Computed values

amorphous SiO2 with 4.1 × 10¹⁴ F atoms/cm², etch step (*O)2SiF2 + CF2(g) → (*O)SiF2-CF2-*O (CF2 inserting into the Si-O back bond; once the site has reacted with 1 HF), initial bond lengths of one Si at the site: Si–F 1.56, 1.57 Å and Si–O 1.60, 1.60 Å, 1.60 Å bond cleaved, 1.45 nm² cell by r2SCAN+rVV10 (remark: one patch of a glass that a learned potential made; one site of one small amorphous model; the surface is metastable, as it has a lower form; charges from the smooth valence density) -> q_Bader(TS) summed over the atoms from the gas -0.14 e, total Bader charge of the gas-derived atoms in the adsorbed product state -0.11 e
Ti2N (space group P42/mnm), I migration by the interstitial mechanism, at the highest saddle for diffusion along [001], I next to 6 Ti and 6 N by r2SCAN meta-GGA -> lower local-mode energy ħω_⊥ of iodine transverse to the path (frozen host) 28 meV, energy ħω of the higher of the two I modes transverse to the diffusion path (frozen lattice) 34 meV
indium gallium oxide (amorphous, 1 In per 2 Ga), Ga atom (bonded to 5 O; 3.72 Å from the defect) at an O vacancy holding one H (charge -1; as H on metal; the missing O was bonded to 2 In and 2 Ga; nearest metals In at 1.8 Å, Ga at 2.0 Å, In at 2.1 Å, Ga at 2.5 Å and Ga at 3.7 Å) by r2SCAN meta-GGA (remark: not checked against measurements; a learned potential made the glass; metals trap two of the electrons, and in HSE06 such forms are almost never as stable as charge +1; without the cell's charged background, about 0.2 eV higher per unit of positive charge; with the core hole its sign may differ) -> initial-state Ga 1s binding energy relative to the average for gallium in the defect-free film -0.21 eV, Ga 1s binding energy shift in the initial-state approximation, relative to the same atom without the defect -0.15 eV
a single In adatom on Pt(100) by r2SCAN+rVV10 -> adatom–surface-atom exchange energy 0.354 eV
the reaction Si2H6* → SiH3SiH2* + H* on Si-terminated tetragonal MoSi2(112) precovered with 8.1 Cl per nm², 1.24 nm² cell by r2SCAN+rVV10//rev-vdW-DF2 (remark: the same calculation in rev-vdW-DF2 missed its lab check on clean surfaces' barriers; the layer has a lower arrangement that the search missed; the saddle has no imaginary mode on a rigid slab; the surface itself rearranges; the layer rearranges into a higher form than its reference, and a lower one may exist; may include a further rebuilding of the surface) -> transition-state energy relative to the gas-phase reactant 0.41 eV, ΔΔE_TS (covered − clean, each vs. gas phase) 0.37 eV
In-Ga-Zn oxide (amorphous, 1:1:4 metal atomic ratio), O vacancy holding one H (charge +1) by r2SCAN meta-GGA (remark: not checked against measurements; a learned potential made the glass; with the core hole its sign may differ; some sites include a lasting rearrangement of the glass) -> 1σ of the initial-state O 1s ΔBE across 18 sites (mean over O within 4 Å of the defect, vs. the same atoms without the defect) 0.13 eV
gallium zinc oxide (amorphous, 2 Ga per 1 Zn), Ga atom (with a share of the trapped electrons; neighbours O at 1.88 and 1.89 Å; nearest metal Ga at 2.59 Å; 4.17 Å from the defect) at interstitial H (charge -1; as a hydroxyl; nearest metals Ga at 2.2 Å, Ga at 2.2 Å, Zn at 2.4 Å, Ga at 2.9 Å and Ga at 3.1 Å) by LAK ΔSCF on r2SCAN geometries (remark: not checked against measurements; a learned potential made the glass; metals trap two of the electrons; without the cell's charged background, about 0.2 eV higher per unit of positive charge) -> Ga 2p chemical shift in binding energy, referenced to the average of all Ga sites in the defect-free film -0.25 eV
In-Ga-Zn oxide (amorphous, 2:1:2 metal atomic ratio), O atom (of those within 4 Å) whose 1s level changes most at an O vacancy (charge 0) by r2SCAN with a full core hole (remark: such values missed their lab check; a learned potential made the glass; some sites may ionize in a larger cell; some sites include a lasting rearrangement of the glass) -> O K-edge XAS centroid (528–548 eV, 1 eV broadening, calibrated to the measured ZnO peak, averaged over the 5 O sites bonded to 2 In, 1 Ga and 1 Zn) 538.33 eV, O K-edge XAS centroid (528–548 eV, 1 eV broadening, calibrated to the measured ZnO peak), averaged over the 3 sites bonded to 1 In and 2 Ga 538.73 eV, O K-edge XAS onset shift vs. the same atom without the defect (mean of 27 sites) -0.25 eV, change in onset energy of an atom's O K-edge absorption on introducing the defect, lowest of 27 sites -1.26 eV
wurtzite AlN (space group P63mc, #186), Hf-Hf pair (Hf_Al–Hf_Al), charge +1, spin 1/2, about Cs symmetry, nucleus: N with 2 Al at 1.85 to 1.87 Å and 2 Hf at 2.05 Å, 2.05 Å from the atom with the most spin by DD-PBE0 on HSE06 geometries -> ¹⁴N Fermi contact hyperfine constant 0.84 MHz, ¹⁴N anisotropic hyperfine constant b (A∥ = a + 2b) 2.55 MHz, ¹⁴N quadrupole coupling constant e²qQ/h 0.92 MHz, Voronoi spin population of the atom 0.069 electrons
amorphous InGaZnO4 quenched at 270 K/ps, In atom (neighbours O at 2.10, 2.14, 2.19 and 2.40 Å; nearest metal Ga at 2.94 Å; 3.43 Å from the defect) with the most spin in its sphere at an O vacancy holding one H (charge 0; as H on metal; the missing O was bonded to 2 In and 1 Zn; nearest metals In at 2.0 Å, Zn at 2.1 Å, In at 2.6 Å, Ga at 3.2 Å and Ga at 3.3 Å) by HSE06 on r2SCAN geometries (remark: a learned potential made the glass; it may ionize in a larger cell; this form is never the stable one in HSE06) -> spin-up minus spin-down s-electron count in the atomic PAW sphere 0.236 electrons, p-projected spin density integrated over the atomic PAW sphere 0.067 electrons, on-site d spin population (PAW sphere) 0.005 electrons
hexagonal wurtzite Al0.75Sc0.25N with 8.33% anion-site As doping, stress-free, one Al36Sc12N44As4 SQS, most favourable unconstrained ferroelectric reversal path identified in a cell of 48 f.u. by DFT-LDA (remark: not checked against measurements) -> ferroelectric switching barrier 74.1 meV per formula unit
In-Ga-Zn oxide (amorphous, 2:1:3 metal atomic ratio), O atom (bonded to 2 In and 1 Zn; 2.86 Å from the defect) at interstitial H (charge -1; as H on metal; nearest metals In at 1.9 Å, In at 2.0 Å, In at 3.0 Å, Zn at 3.5 Å and Zn at 3.6 Å) by r2SCAN meta-GGA (remark: not checked against measurements; a learned potential made the glass; usually not the lowest form at this charge; includes a lasting rearrangement of the glass; without the cell's charged background, about 0.2 eV higher per unit of positive charge; with the core hole its sign may differ) -> initial-state O 1s binding energy relative to the average for oxygen in the defect-free film -0.66 eV, O 1s binding energy shift in the initial-state approximation, relative to the same atom without the defect -0.12 eV
interstitial H in amorphous In-Hf-Zn oxide (In:Hf:Zn = 3:1:2), charge +1, as a hydroxyl whose O is bonded to Zn at 2.05 Å, In at 2.16 Å, Hf at 2.52 Å, with the next O 2.27 Å from H by r2SCAN meta-GGA (remark: a learned potential made the glass; this method's wavenumbers just missed their lab check) -> harmonic vibrational frequency of the O-H stretch 3740 cm-1, O–H bond length 0.966 Å, Bader charge of H 0.57 e
HfZrO4 (space group Pc, #7), Ti-La pair (Ti_Hf–La_Zr), polar orthorhombic phase, Hf and Zr in alternate (001) planes, charge -2, spin 1/2, about C1 symmetry, nucleus: O with 1 Hf at 2.08 Å, 2 Zr at 2.08 to 2.19 Å and 1 Ti at 2.48 Å, 2.48 Å from the atom with the most spin by HSE06 hybrid DFT -> isotropic ¹⁷O HFCC -3.08 MHz, anisotropic ¹⁷O hyperfine coupling constant b (A∥ = a + 2b) -0.96 MHz, e²qQ/h for ¹⁷O -1.17 MHz, nuclear quadrupole coupling asymmetry η 0.64, Voronoi spin population of the atom 0.008 electrons
diffusion of the pair of substitutional Cl and a vacancy on Al sites along the coincidence interface of Al-terminated θ-CuAl2(001) with O-terminated α-quartz SiO2(0001), coincidence-site match of 3:5 surface cells, θ = 15°, SiO2 strain 3.5%, -0.4% by r2SCAN meta-GGA (remark: this method missed its lab check; an idealized interface) -> E_m along [010] 3.17 eV, E_m along [-100] 3.17 eV, minimum migration barrier over directions, relative to the bulk value 1.95 eV, migration barrier in the easiest direction minus the bulk's, plus the segregation energy -1.56 eV
bare C54-phase TiSi2(001), Cl atom (bonded to Ti of the surface; one of 2 alike) of reacted MoCl5 (split into Cl3Mo (on Si and Ti) and 2 × Cl (on Ti)), areal coverage of 0.64 per square nanometer by PBEsol ΔSCF on r2SCAN+rVV10 geometries (remark: its lab check passed, but had no case like this; the thin slab distorts; the surface is metastable, as it has a lower form; may be in another magnetic state; other products may be lower) -> BE(Cl 2p3/2) relative to the Fermi edge with single-line experimental calibration 197.92 eV
monoclinic ZrO2 (space group P21/c, #14), vacancy-Si pair (v_O–Si_Zr), charge -1, spin 1/2, on the O site with 3 Zr at a mean 2.09 Å, about C1 symmetry, nucleus: Zr with 6 O at 2.03 to 2.31 Å and 1 Si at 2.77 Å, 2.77 Å from the atom with the most spin by HSE06 hybrid DFT -> C_Q(⁹¹Zr) -32.0 MHz, nuclear quadrupole coupling asymmetry η 0.88, Voronoi spin population of the atom 0.184 electrons, site-projected net spin of s character (PAW sphere) 0.018 electrons, p-projected spin magnetization within the atom's PAW sphere 0.004 electrons, integrated d spin density inside the atomic PAW sphere 0.115 electrons
hydrogen-terminated silicon (100)-(2×1) with one hydrogen atom at each end of every dimer, band of the skeletal bend at CH bonded to two C (the lower in wavenumber of 2 such; one mode per cell) at the reacting site after the step Si-H* + CoCp2 → Si-C5H5* + CoH(C5H5), computational cell 1.2 nm² in area by DFT (PBEsol) (remark: not checked against measurements; the product may have lower forms) -> integrated IR absorption intensity per cell, polarised along the surface normal 0.2 km/mol
near-interface O vacancy complexed with 2 H atoms at o-HfO2(100)/a-SiO2, depth into orthorhombic HfO2 from interface 1: 0.3 Å by r2SCAN meta-GGA (remark: one site in one model; the passivant doesn't stay bonded at the defect; includes a wider rearrangement of the stack; its depth differs with its charge; the same calculation in HSE06 missed its lab check) -> trap level E_t(+4/+2) referenced to E_V of orthorhombic HfO2 2.16 eV
Ga2O3 in the amorphous phase, O atom (bonded to 2 Ga; to 3 Ga without the defect; 1.44 Å from the defect) at an O vacancy holding two H (charge +2; as one H on metal and a hydroxyl; the missing O was bonded to 3 Ga; nearest metals Ga at 1.8 Å, Ga at 1.8 Å, Ga at 2.3 Å, Ga at 2.9 Å and Ga at 3.3 Å) by r2SCAN meta-GGA (remark: such values missed their lab check; a learned potential made the glass) -> ¹⁷O quadrupolar coupling constant C_Q -5.31 MHz, asymmetry parameter of the nuclear quadrupole interaction 0.82
Al3Sc (space group Pm-3m, #221), randomly distributed Mg_Al substitutional defects, concentration 8% on the aluminum sublattice, 5.8 per 100 sites overall, frozen ions, orientationally averaged by PBEsol + Kubo-Greenwood -> residual electrical resistivity 10.6 uOhm cm, residual electrical resistivity normalized by defect concentration 1.8 μΩ cm per % of sites
Ta_W at the (211) twin boundary in C11b WSi2, one segregated atom for every 0.85 nm² of boundary by r2SCAN meta-GGA (remark: not checked against measurements) -> Rice-Wang change in work of separation per solute atom, solute at its most stable site on either fracture surface (negative if embrittling) 0.25 eV, change in ideal work of separation per area, solute in its most stable free-surface site on either side 0.05 J/m^2, E_seg^FS (substitutional in bulk WSi2 → lowest-energy site on either fracture surface, negative = bound) -0.04 eV
solid Ni(C12H28NP2STe)2 (C12H28NP2STe has SMILES CC(C)P(=S)(N=P([Te-])(C(C)C)C(C)C)C(C)C), molecular crystal, space group P-1, 1 formula unit per primitive cell by rev-vdW-DF2 (remark: this method missed its lab check on differences between like compounds; melting and decomposition are ignored; this method overstates metal-organics' vapor pressures, on average over tenfold; this functional's sublimation energies depend on the pseudopotentials) -> log10 vapour pressure (Pa) at 300 °C 0.6
gaseous P(SiH3)3, name: tris(silyl)phosphine by binary-encounter-Bethe (BEB) theory on G0W0 levels//ωB97X-D3(BJ) (remark: not checked against measurements) -> rate coefficient for ionization by electron impact (Maxwell–Boltzmann distribution, k_BT_e = 2 eV) 5.5e-16 m³/s, rate coefficient for ionization by electron impact (Maxwell–Boltzmann distribution, k_BT_e = 3 eV) 4.6e-15 m³/s, rate coefficient for ionization by electron impact (Maxwell–Boltzmann distribution, k_BT_e = 5 eV) 3e-14 m³/s, rate coefficient for ionization by electron impact (Maxwell–Boltzmann distribution, k_BT_e = 10 eV) 1.5e-13 m³/s